Simulation summary

## amorphous-phase ZrO₂, reaction Zr-O + HBr → Zr-Br + H-O of one molecule with one Zr-O bond, at one 2.05 Å bond picked as typical, with the attacked Zr bonded to 7 O, and the leaving O to 3 Zr at angles of 98° and 140° to the bond, in the product
r²SCAN+rVV10 results
remark: a learned potential made the glass; other bonds change too; the molecule falls apart with no barrier; the attacked bond doesn't fully break
Bader charge of the attacked Zr: 2.62 e
Bader charge of the leaving O: -1.36 e
Bader charge of the molecule's Br: -0.63 e
Bader charge of the transferred H: 0.61 e